Relaxed structures from a DFT study of S on O's site near the interface of amorphous HfO2 on monolayer MoS2

They can include metastable forms and reference structures, such as a clean host or a free molecule. Learned potentials proposed many of the starting structures, and made any amorphous part.

A periodic cell (H8Hf46Mo16O95S33, charge +1, net moment 1 μB), relaxed in r2SCAN+rVV10:
198
Lattice="12.6898 0 0 0 10.9897 0 0 0 19.6023" pbc="T T T"
S 1.596 1.373 1.546
S 7.861 1.373 1.52
S 11.085 1.376 1.514
S 0.01 4.11 1.516
S 9.496 4.1 1.515
S 11.088 6.84 1.478
S 1.593 6.862 1.537
S 7.875 6.871 1.524
S 0.019 9.604 1.477
S 9.492 9.628 1.502
S 4.74 1.385 1.601
S 3.17 4.121 1.59
S 6.294 4.123 1.559
S 4.713 6.899 1.609
S 3.182 9.62 1.572
S 6.3 9.641 1.587
Mo 9.476 0.465 3.049
Mo 9.486 5.947 3.043
Mo 11.107 8.688 3.014
Mo 12.665 0.428 3.053
Mo 3.153 0.454 3.129
Mo 6.317 0.468 3.138
Mo 1.569 3.207 3.112
Mo 7.904 3.21 3.073
Mo 11.09 3.21 3.067
Mo 12.676 5.945 3.06
Mo 3.147 5.951 3.136
Mo 6.32 5.956 3.113
Mo 1.574 8.694 3.083
Mo 7.904 8.697 3.076
Mo 4.738 3.209 3.151
Mo 4.737 8.713 3.152
S 1.518 1.349 4.627
S 7.926 1.393 4.643
S 11.053 1.363 4.608
S 9.502 4.131 4.615
S 12.657 4.133 4.631
S 7.933 6.872 4.63
S 11.067 6.867 4.569
S 9.528 9.594 4.563
S 12.665 9.592 4.593
S 4.731 1.373 4.705
S 3.145 4.124 4.703
S 6.355 4.128 4.666
S 1.542 6.87 4.653
S 4.747 6.866 4.687
S 3.128 9.609 4.683
S 6.353 9.616 4.688
H 8.957 10.112 6.66
H 11.37 7.462 6.811
H 8.91 3.415 7.105
O 2.414 2.057 7.23
O 11.848 10.693 7.282
O 9.079 10.782 7.344
O 11.978 2.609 7.368
H 6.237 5.461 7.355
O 12.157 7.544 7.37
Hf 10.652 1.21 7.48
O 6.622 6.336 7.534
O 1.518 4.778 7.607
O 3.567 6.653 7.585
O 5.271 3.897 7.756
O 4.245 9.807 7.84
O 8.856 2.862 7.906
O 1.851 9.789 7.984
Hf 3.532 4.756 8.194
Hf 3.033 0.532 8.309
O 5.099 1.113 8.261
Hf 0.972 2.87 8.325
O 11.006 5.018 8.362
Hf 12.607 9.321 8.41
O 7.487 8.995 8.486
Hf 6.518 2.619 8.629
Hf 0.072 5.869 8.552
Hf 3.203 8.221 8.645
Hf 5.914 10.241 8.837
O 1.258 7.525 9.113
Hf 7.125 7.062 9.234
O 7.428 0.699 9.252
O 0.97 1.135 9.299
O 10.366 0.769 9.405
O 9.048 6.462 9.383
O 10.641 8.878 9.406
Hf 9.034 10.089 9.387
O 2.953 3.217 9.538
O 7.396 4.439 9.547
Hf 9.536 4.437 9.556
O 5.212 8.075 9.59
O 0.642 4.283 9.976
O 3.573 5.618 10.089
O 3.085 0.192 10.319
O 12.115 6.573 10.433
O 0.393 9.712 10.373
O 5.884 2.567 10.512
O 11.063 3.232 10.528
O 2.997 8.31 10.825
O 8.373 8.566 10.848
O 5.713 10.595 10.781
Hf 10.137 7.385 10.906
O 8.472 2.687 11.015
O 6.45 6.245 11.092
Hf 1.087 0.535 11.18
Hf 0.821 7.938 11.202
Hf 10.224 1.621 11.268
Hf 2.748 4.055 11.338
Hf 4.551 6.924 11.298
O 8.805 10.962 11.319
Hf 7.028 1.085 11.409
O 10.164 5.363 11.35
Hf 6.765 4.192 11.522
Hf 12.108 4.723 11.589
Hf 3.951 10.151 11.81
O 1.408 5.573 11.98
O 1.704 2.33 12.085
O 11.57 8.315 12.096
O 11.942 0.79 12.164
O 4.755 4.351 12.202
O 5.203 8.595 12.478
O 1.997 10.286 12.517
Hf 8.156 9.321 12.75
O 8.138 4.677 13.031
O 9.214 7.418 12.987
O 4.407 0.542 13.096
O 6.735 2.463 13.056
O 1.414 7.947 13.116
O 3.679 6.577 13.165
O 7.044 10.919 13.189
O 9.728 1.779 13.293
O 12.219 3.575 13.308
O 9.846 9.851 13.543
O 12.072 6.158 13.575
O 2.643 4.1 13.652
Hf 1.684 6.145 13.998
Hf 10.997 8.038 14.016
Hf 11.086 0.413 14.074
Hf 1.245 2.634 14.121
O 5.974 5.977 14.163
Hf 8.387 2.997 14.271
Hf 4.974 7.772 14.309
Hf 5.758 0.899 14.448
Hf 4.518 4.531 14.35
Hf 8.015 6.292 14.375
O 7.153 8.317 14.424
Hf 1.521 9.562 14.398
O 12.195 9.713 14.471
O 1.657 0.635 14.687
O 3.415 8.973 14.893
Hf 11.455 4.767 14.977
O 4.637 2.573 15.06
O 10.046 6.254 15.131
O 12.299 1.762 15.307
O 0.785 4.584 15.288
O 10.117 3.313 15.543
O 7.788 4.54 15.489
O 3.303 5.889 15.475
O 0.852 7.528 15.464
O 7.412 1.763 15.563
O 5.624 10.249 15.641
O 10.077 0.473 15.787
O 10.048 8.625 15.905
O 2.073 2.692 16.203
O 5.188 7.748 16.358
O 5.212 4.54 16.548
O 7.85 6.87 16.465
Hf 7.044 8.796 16.593
O 1.622 9.807 16.619
Hf 1.068 0.852 16.706
Hf 3.929 9.533 16.822
O 11.692 5.391 16.944
O 3.434 0.599 16.985
Hf 10.884 2.012 16.978
Hf 4.135 2.696 17.074
Hf 10.206 6.901 17.149
O 8.028 10.439 17.09
Hf 1.082 4.248 17.275
Hf 7.181 5.013 17.328
Hf 10.156 10.103 17.334
O 11.961 0.149 17.434
Hf 3.797 6.107 17.427
Hf 0.933 7.955 17.352
Hf 7.559 1.457 17.538
O 12.6 2.721 17.793
O 1.59 6.124 17.823
O 3.065 8.034 17.843
O 11.684 8.183 17.842
O 5.65 1.754 17.913
O 7.931 3.342 17.975
O 3.09 4.217 17.986
O 5.645 9.341 18.132
O 9.584 1.117 18.199
O 9.008 8.417 18.222
O 9.029 5.657 18.326
O 5.662 6.015 18.49
S 2.747 0.896 18.631
H 9.377 4.947 18.887
H 5.847 9.909 18.888
H 8.847 8.279 19.164
H 5.803 6.569 19.271

A periodic cell (H8Hf46Mo16O95S33, charge +1, net moment 1 μB), relaxed in r2SCAN+rVV10:
198
Lattice="12.6898 0 0 0 10.9897 0 0 0 19.6023" pbc="T T T"
S 7.766 1.356 1.545
S 9.39 4.087 1.547
S 10.979 6.834 1.511
S 7.776 6.858 1.542
S 9.381 9.619 1.539
S 12.588 9.598 1.517
S 1.472 1.356 1.572
S 4.623 1.362 1.609
S 10.977 1.364 1.551
S 3.049 4.099 1.601
S 6.193 4.1 1.569
S 12.581 4.096 1.55
S 1.475 6.847 1.559
S 4.599 6.875 1.607
S 3.059 9.608 1.585
S 6.191 9.616 1.596
Mo 3.037 0.44 3.15
Mo 12.556 0.426 3.099
Mo 9.372 0.451 3.091
Mo 1.455 3.184 3.141
Mo 7.796 3.19 3.101
Mo 10.982 3.195 3.109
Mo 3.039 5.935 3.15
Mo 6.212 5.94 3.121
Mo 9.379 5.938 3.075
Mo 12.564 5.934 3.094
Mo 1.463 8.678 3.11
Mo 7.794 8.682 3.103
Mo 10.989 8.674 3.057
Mo 6.207 0.449 3.151
Mo 4.63 3.188 3.159
Mo 4.624 8.691 3.159
S 10.956 6.851 4.615
S 9.406 9.578 4.606
S 12.556 9.576 4.633
S 1.414 1.335 4.672
S 4.621 1.356 4.721
S 7.805 1.373 4.674
S 10.948 1.352 4.653
S 3.043 4.105 4.718
S 6.237 4.114 4.682
S 9.387 4.12 4.651
S 12.551 4.122 4.67
S 4.64 6.847 4.699
S 1.441 6.853 4.682
S 7.814 6.855 4.656
S 3.023 9.591 4.705
S 6.231 9.596 4.705
H 8.986 10.139 6.704
H 11.25 7.451 6.994
H 8.975 3.415 7.129
O 2.421 2.019 7.2
O 12.025 2.61 7.346
O 11.868 10.697 7.297
H 6.263 5.452 7.414
O 12.127 7.537 7.39
O 9.105 10.83 7.366
O 6.629 6.344 7.545
O 3.58 6.677 7.538
Hf 10.688 1.226 7.556
O 1.543 4.784 7.596
O 5.29 3.901 7.747
O 4.261 9.788 7.839
O 8.921 2.853 7.921
O 1.867 9.765 7.977
Hf 3.564 4.787 8.19
Hf 3.037 0.5 8.302
O 5.101 1.107 8.255
Hf 1.019 2.869 8.317
O 11.023 5.022 8.355
Hf 12.622 9.316 8.429
O 7.503 9.025 8.479
Hf 0.093 5.866 8.56
Hf 6.519 2.609 8.66
Hf 3.239 8.195 8.676
Hf 5.919 10.249 8.856
O 1.281 7.518 9.107
Hf 7.136 7.1 9.244
O 7.432 0.714 9.263
O 0.993 1.138 9.296
O 9.058 6.48 9.382
O 10.641 8.901 9.405
Hf 9.033 10.116 9.423
O 10.399 0.766 9.459
O 2.97 3.243 9.505
O 7.413 4.426 9.535
Hf 9.548 4.456 9.561
O 5.226 8.082 9.608
O 0.674 4.291 9.989
O 3.572 5.673 10.048
O 3.096 0.161 10.304
O 12.119 6.586 10.421
O 0.418 9.71 10.372
O 5.865 2.584 10.524
O 11.071 3.249 10.53
O 5.712 10.62 10.791
Hf 10.146 7.408 10.914
O 3.02 8.277 10.871
O 8.381 8.597 10.855
O 8.47 2.697 11.026
O 6.503 6.265 11.081
Hf 1.097 0.537 11.185
Hf 0.846 7.924 11.211
O 8.794 0.004 11.348
Hf 10.219 1.652 11.303
Hf 2.718 4.092 11.305
O 10.174 5.379 11.346
Hf 4.584 6.86 11.378
Hf 7.003 1.101 11.472
Hf 6.78 4.207 11.515
Hf 12.112 4.748 11.596
Hf 3.962 10.112 11.793
O 1.429 5.641 11.953
O 1.721 2.347 12.051
O 4.752 4.53 12.132
O 11.597 8.333 12.086
O 11.955 0.804 12.172
O 5.274 8.594 12.442
O 2.014 10.29 12.504
Hf 8.17 9.365 12.775
O 6.711 2.5 13.034
O 8.164 4.67 13.014
O 9.269 7.428 12.957
O 4.394 0.521 13.088
O 1.395 7.965 13.128
O 7.02 10.937 13.24
O 9.732 1.784 13.316
O 12.231 3.578 13.282
O 3.708 6.646 13.267
O 2.66 4.135 13.589
O 12.082 6.152 13.555
O 9.874 9.872 13.558
Hf 1.709 6.169 14.008
Hf 11.029 8.049 14.005
Hf 11.125 0.431 14.087
Hf 1.268 2.666 14.097
O 6.019 6.061 14.13
Hf 8.338 2.965 14.268
Hf 4.532 4.655 14.345
Hf 8.072 6.276 14.345
Hf 5.105 7.918 14.341
O 7.302 8.28 14.421
Hf 1.548 9.58 14.39
O 12.213 9.723 14.487
O 1.59 0.658 14.639
Hf 5.593 0.847 14.563
O 3.424 8.953 14.872
O 4.73 2.733 14.964
Hf 11.462 4.755 14.968
O 10.085 6.271 15.128
O 12.291 1.826 15.315
O 0.798 4.579 15.257
O 5.726 9.904 15.432
O 10.107 3.323 15.535
O 7.784 4.532 15.455
O 3.238 5.809 15.536
O 0.879 7.531 15.473
O 7.345 1.721 15.554
O 10.09 0.52 15.8
O 10.092 8.636 15.919
O 2.123 2.671 16.145
O 4.089 0.625 16.257
O 5.222 7.668 16.408
O 7.902 6.84 16.476
O 5.271 4.604 16.552
Hf 7.108 8.765 16.588
O 1.686 9.866 16.575
Hf 1.079 0.87 16.677
Hf 3.999 9.612 16.769
O 11.705 5.364 16.935
Hf 10.905 2.064 16.984
Hf 4.215 2.651 16.996
O 8.044 10.445 17.09
Hf 1.17 4.248 17.235
Hf 10.271 6.907 17.151
Hf 7.232 5.011 17.308
Hf 1.018 7.967 17.349
Hf 10.185 10.133 17.323
O 11.996 0.172 17.423
Hf 3.859 6.122 17.432
Hf 7.626 1.487 17.522
O 12.671 2.729 17.786
O 3.1 8.072 17.825
O 8.142 3.357 17.878
O 1.627 6.121 17.853
O 11.761 8.161 17.864
O 5.774 1.909 18.003
O 3.144 4.17 17.955
O 5.697 9.425 18.083
O 9.638 1.099 18.227
O 9.072 8.433 18.231
O 9.078 5.7 18.37
S 2.887 0.812 18.528
O 5.732 5.985 18.546
H 5.898 10.123 18.717
H 9.442 4.923 18.815
H 5.933 6.613 19.249
H 8.904 8.279 19.168

A periodic cell (H8Hf46Mo16O95S33), relaxed in r2SCAN+rVV10:
198
Lattice="12.6898 0 0 0 10.9897 0 0 0 19.6023" pbc="T T T"
S 7.649 6.894 1.535
S 10.841 6.87 1.523
S 12.439 9.648 1.524
S 9.24 9.665 1.547
S 1.308 1.403 1.582
S 4.477 1.399 1.589
S 7.637 1.395 1.55
S 10.84 1.407 1.576
S 2.895 4.129 1.593
S 6.058 4.129 1.561
S 9.255 4.122 1.565
S 12.434 4.129 1.568
S 1.328 6.883 1.554
S 4.457 6.906 1.582
S 2.908 9.651 1.568
S 6.051 9.656 1.579
Mo 2.89 0.482 3.138
Mo 6.064 0.486 3.14
Mo 9.231 0.49 3.108
Mo 12.417 0.468 3.123
Mo 4.488 3.223 3.145
Mo 7.654 3.227 3.109
Mo 10.841 3.236 3.135
Mo 2.9 5.971 3.136
Mo 6.071 5.977 3.104
Mo 9.24 5.976 3.085
Mo 12.425 5.973 3.104
Mo 1.322 8.716 3.103
Mo 4.481 8.73 3.137
Mo 7.648 8.719 3.094
Mo 10.846 8.713 3.064
Mo 1.31 3.22 3.157
S 7.662 6.895 4.648
S 10.817 6.893 4.628
S 9.255 9.608 4.606
S 12.42 9.604 4.635
S 1.285 1.372 4.689
S 4.48 1.392 4.706
S 7.653 1.406 4.682
S 10.808 1.386 4.678
S 2.914 4.145 4.709
S 6.087 4.157 4.672
S 9.237 4.161 4.667
S 12.415 4.168 4.69
S 1.314 6.892 4.676
S 4.501 6.889 4.677
S 2.888 9.63 4.689
S 6.083 9.632 4.69
H 9.023 10.119 6.697
H 11.276 7.429 6.995
H 9.015 3.384 7.118
O 2.474 1.996 7.196
O 12.075 2.581 7.338
O 11.918 10.675 7.299
H 6.302 5.411 7.419
O 12.158 7.512 7.379
O 9.157 10.8 7.367
O 6.681 6.3 7.541
O 3.631 6.633 7.549
Hf 10.733 1.202 7.556
O 1.59 4.751 7.586
O 5.331 3.865 7.753
O 4.31 9.748 7.811
O 8.964 2.821 7.911
O 1.913 9.73 7.961
O 5.154 1.07 8.226
Hf 3.605 4.746 8.206
Hf 3.089 0.462 8.276
Hf 1.064 2.837 8.321
O 11.05 4.996 8.323
Hf 12.667 9.284 8.423
Hf 0.128 5.826 8.544
O 7.563 8.982 8.464
Hf 6.571 2.573 8.657
Hf 3.286 8.164 8.667
Hf 5.978 10.209 8.816
O 1.326 7.48 9.084
O 7.482 0.681 9.245
Hf 7.187 7.059 9.241
O 1.034 1.099 9.284
O 9.111 6.452 9.377
O 10.697 8.871 9.402
Hf 9.085 10.079 9.42
O 10.447 0.73 9.455
O 3.004 3.211 9.519
O 7.461 4.399 9.528
Hf 9.595 4.425 9.548
O 5.281 8.044 9.589
O 0.677 4.261 9.945
O 3.637 5.627 10.063
O 3.149 0.124 10.27
O 12.169 6.549 10.408
O 0.479 9.673 10.364
O 5.908 2.549 10.514
O 11.106 3.212 10.511
O 5.78 10.558 10.745
O 3.073 8.242 10.845
O 8.437 8.559 10.849
Hf 10.202 7.37 10.917
O 8.51 2.659 11.009
O 6.555 6.234 11.079
Hf 1.15 0.508 11.175
Hf 0.898 7.883 11.192
Hf 10.259 1.62 11.297
Hf 2.823 4.051 11.341
O 10.226 5.34 11.332
O 8.845 10.961 11.337
Hf 4.641 6.843 11.377
Hf 7.037 1.055 11.463
Hf 6.836 4.17 11.517
Hf 12.166 4.702 11.582
Hf 4.03 10.102 11.77
O 1.492 5.575 11.937
O 1.775 2.314 12.038
O 4.818 4.484 12.14
O 11.658 8.297 12.074
O 12.003 0.768 12.152
O 5.31 8.575 12.439
O 2.095 10.271 12.486
Hf 8.235 9.327 12.771
O 4.519 0.585 12.95
O 6.785 2.47 13.017
O 8.219 4.649 13.011
O 9.343 7.386 12.956
O 1.454 7.926 13.102
O 7.084 10.889 13.214
O 9.787 1.764 13.308
O 12.274 3.531 13.265
O 3.758 6.613 13.253
O 12.134 6.097 13.518
O 2.729 4.086 13.596
O 9.931 9.829 13.567
Hf 1.76 6.127 13.991
Hf 11.115 8.008 14.006
Hf 11.181 0.401 14.078
Hf 1.315 2.618 14.091
O 6.08 6.047 14.12
Hf 8.397 2.953 14.264
Hf 4.594 4.647 14.383
Hf 8.134 6.261 14.353
Hf 5.146 7.904 14.35
O 7.365 8.252 14.401
Hf 1.604 9.552 14.363
O 12.274 9.698 14.437
Hf 5.643 0.852 14.515
O 1.618 0.618 14.614
O 3.468 8.93 14.869
O 4.832 2.747 14.974
Hf 11.518 4.716 14.955
O 10.163 6.253 15.135
O 0.854 4.531 15.236
O 12.328 1.797 15.298
O 0.869 7.461 15.435
O 5.788 9.86 15.4
O 7.407 1.697 15.53
O 10.148 3.298 15.541
O 7.854 4.522 15.465
O 3.271 5.802 15.525
O 10.125 0.497 15.779
O 4.163 0.6 15.964
O 10.268 8.614 15.953
O 2.159 2.603 16.113
O 5.286 7.631 16.407
O 5.327 4.642 16.54
O 7.968 6.864 16.472
O 1.687 9.803 16.516
Hf 7.106 8.754 16.571
Hf 1.139 0.803 16.704
Hf 4.017 9.684 16.775
O 11.771 5.272 16.928
Hf 10.987 2.038 16.961
Hf 4.209 2.459 16.986
O 8.091 10.407 17.116
Hf 1.241 4.186 17.216
Hf 10.38 6.869 17.174
Hf 7.243 5.042 17.302
Hf 1.101 7.898 17.315
Hf 10.202 10.132 17.312
O 12.021 0.129 17.425
Hf 3.912 6.079 17.426
Hf 7.665 1.479 17.494
O 0.057 2.67 17.787
O 1.716 6.054 17.845
O 3.154 8.05 17.783
O 3.208 4.077 17.911
O 11.904 7.985 17.947
O 5.785 1.7 17.957
O 8 3.366 17.96
O 5.712 9.456 18.066
O 9.67 1.148 18.197
O 9.141 5.664 18.347
O 9.236 8.41 18.268
S 2.9 0.653 18.48
O 5.762 5.996 18.574
H 5.905 10.218 18.626
H 9.466 4.88 18.806
H 9.069 8.27 19.206
H 5.958 6.638 19.265

A periodic cell (H8Hf46Mo16O95S33, charge +4), relaxed in r2SCAN+rVV10:
198
Lattice="12.6898 0 0 0 10.9897 0 0 0 19.6023" pbc="T T T"
S 7.693 1.747 1.503
S 1.398 1.79 1.51
S 4.533 1.76 1.53
S 10.879 1.792 1.514
S 6.126 4.473 1.533
S 9.312 4.461 1.547
S 12.49 4.489 1.538
S 1.397 7.212 1.505
S 4.537 7.244 1.533
S 7.695 7.215 1.497
S 10.924 7.181 1.486
S 2.995 10.008 1.491
S 6.117 10.012 1.515
S 9.29 10.023 1.463
S 12.516 10.038 1.542
S 2.971 4.495 1.554
Mo 9.294 0.834 3.045
Mo 12.475 0.875 3.047
Mo 9.302 6.319 3.047
Mo 1.421 9.06 3.029
Mo 7.712 9.069 3.022
Mo 10.883 9.056 2.981
Mo 2.954 0.836 3.078
Mo 6.122 0.833 3.078
Mo 1.382 3.586 3.105
Mo 4.551 3.574 3.102
Mo 7.713 3.571 3.082
Mo 10.896 3.585 3.108
Mo 2.972 6.327 3.095
Mo 6.129 6.319 3.074
Mo 12.495 6.325 3.079
Mo 4.553 9.079 3.071
S 9.319 9.953 4.532
S 12.487 9.97 4.53
S 1.351 1.736 4.625
S 7.713 1.734 4.632
S 10.861 1.718 4.635
S 6.141 4.5 4.644
S 9.295 4.51 4.644
S 1.39 7.261 4.635
S 4.563 7.253 4.643
S 7.724 7.255 4.606
S 10.874 7.261 4.574
S 2.959 9.986 4.625
S 6.15 9.979 4.624
S 4.539 1.735 4.652
S 2.979 4.498 4.669
S 12.481 4.512 4.662
H 9.01 10.125 6.702
H 11.259 7.386 6.923
H 8.998 3.311 7.11
O 2.496 1.965 7.188
O 11.832 10.628 7.246
O 12.036 2.549 7.322
O 12.133 7.462 7.328
H 6.28 5.333 7.375
O 9.105 10.799 7.385
O 6.701 6.2 7.517
Hf 10.698 1.18 7.598
O 1.587 4.697 7.567
O 3.645 6.544 7.587
O 5.326 3.8 7.774
O 4.289 9.739 7.789
O 8.956 2.746 7.902
O 1.876 9.717 7.916
Hf 3.584 4.655 8.213
Hf 3.075 0.451 8.289
O 5.153 1.02 8.266
Hf 1.031 2.786 8.282
O 11.002 4.958 8.279
Hf 12.624 9.246 8.333
O 7.547 8.936 8.432
Hf 0.1 5.764 8.496
Hf 6.562 2.508 8.65
Hf 3.231 8.157 8.559
Hf 5.956 10.15 8.819
O 1.289 7.442 9.018
Hf 7.174 7.018 9.18
O 7.487 0.609 9.309
O 0.994 1.044 9.254
O 9.064 6.349 9.341
O 10.665 8.773 9.349
Hf 9.08 10.016 9.402
O 10.444 0.669 9.505
O 2.96 3.103 9.54
Hf 9.613 4.331 9.512
O 5.274 8.013 9.524
O 7.505 4.228 9.575
O 0.548 4.176 9.834
O 3.654 5.459 10.123
O 3.113 0.124 10.312
O 0.4 9.64 10.303
O 12.193 6.473 10.406
O 5.942 2.451 10.548
O 11.066 3.084 10.547
O 3.036 8.23 10.707
Hf 10.163 7.266 10.811
O 8.401 8.471 10.802
O 5.75 10.477 10.768
O 6.479 6.111 11.02
Hf 1.117 0.444 11.135
Hf 0.889 7.884 11.083
O 8.511 2.527 11.201
Hf 4.609 6.887 11.202
O 10.23 5.263 11.291
Hf 7.067 0.961 11.438
Hf 10.272 1.495 11.395
Hf 2.927 3.886 11.378
O 8.877 10.833 11.377
Hf 6.857 4.076 11.537
Hf 12.168 4.586 11.528
Hf 3.999 10.088 11.807
O 1.472 5.283 11.951
O 11.597 8.241 12.007
O 1.699 2.235 12.053
O 12.015 0.65 12.287
O 4.857 4.102 12.257
O 2.018 10.139 12.441
O 5.181 8.483 12.454
Hf 8.216 9.194 12.731
O 9.247 7.303 12.904
O 3.733 6.384 13.046
O 1.494 7.774 12.99
O 4.479 0.478 13.087
O 8.237 4.568 13.066
O 6.796 2.342 13.163
O 7.086 10.772 13.198
O 12.195 3.469 13.318
O 9.803 1.58 13.481
O 12.135 6.074 13.528
O 2.721 3.907 13.685
O 9.865 9.709 13.685
Hf 11.076 7.909 13.841
Hf 1.787 5.976 13.906
Hf 1.217 2.541 14.058
O 6.033 5.8 14.136
Hf 11.178 0.21 14.181
Hf 8.446 2.889 14.315
Hf 4.603 4.349 14.348
Hf 4.97 7.571 14.261
O 7.136 8.164 14.332
Hf 1.608 9.365 14.299
Hf 5.844 0.814 14.441
Hf 8.043 6.183 14.365
O 12.268 9.473 14.443
O 1.703 0.504 14.591
O 3.537 8.964 14.812
Hf 11.491 4.77 14.972
O 4.717 2.426 15.123
O 10.077 6.327 15.092
O 0.817 4.479 15.249
O 12.405 1.625 15.415
O 3.419 5.796 15.397
O 1.124 7.375 15.351
O 7.875 4.44 15.54
O 10.209 3.248 15.617
O 7.55 1.615 15.669
O 5.745 10.23 15.709
O 10.633 0.108 16.146
O 2.126 2.588 16.207
O 9.243 8.729 16.2
O 5.25 7.652 16.272
O 7.819 6.764 16.529
Hf 7.087 8.757 16.469
O 1.638 9.669 16.508
Hf 1.407 0.704 16.579
O 5.251 4.418 16.578
Hf 3.996 9.49 16.785
O 11.744 5.473 16.871
Hf 10.989 1.993 16.97
Hf 4.167 2.53 17.079
Hf 10.086 6.884 17.114
O 3.364 0.499 17.151
Hf 1.121 4.184 17.245
Hf 0.972 7.796 17.212
O 11.649 8.23 17.243
Hf 7.147 4.946 17.353
Hf 3.838 6.007 17.38
Hf 9.809 10.004 17.649
Hf 7.541 1.448 17.669
O 3.089 7.942 17.709
O 7.839 10.325 17.653
O 1.652 6.019 17.847
O 12.534 2.837 17.883
O 5.621 1.615 18.008
O 3.126 4.069 17.972
O 5.634 9.104 18.125
O 0.035 0.248 18.215
O 9.63 1.114 18.184
O 7.8 3.311 18.176
O 9.08 5.514 18.262
O 5.643 6.051 18.49
O 9.503 8.185 18.708
H 5.919 9.796 18.737
H 9.429 4.819 18.834
H 5.809 6.912 18.906
S 12.33 9.883 18.916
H 8.815 7.906 19.329
